Computed values

Calculations on triclinic B3 Ga4 Ni3 O15 [P1] with PBE+U yield a volume of 11.7 Å³ per atom.